Computed values

1. MgPb2Se2Te (space group Imm2), +0.75% biaxial strain in the (010) plane: GGA-PBEsol elastic strain energy 1.319 meV atom⁻¹, average in-plane stress (σxx + σyy)/2 (tensile > 0) 1.026 GPa
2. Mn2BiSbO6 (space group R3), under biaxial strain of +0.75% in the (0001) plane: PET-OMat-S (machine-learned potential) elastic strain energy 1.076 meV atom⁻¹, average in-plane stress (σxx + σyy)/2 (tensile > 0) 1.712 GPa